Calculated properties

ordered W0.5Mo1.5N (space group Imm2), +1.6% (100) biaxial strain, out-of-plane dimension fixed by PBE => mean nearest-neighbour (NN) spacing 2.136 angstrom, shortest N–neighbor distance in the first coordination shell 2.125 angstrom, maximum first-shell N–neighbour separation r_max 2.164 angstrom